DFT results

| crystal | symmetry | theory | average nearest-neighbor distance at the 2-coordinate In site [Å] |
|---|---|---|---|
| InB2N2P | Cm | PBEsol | 2.026 |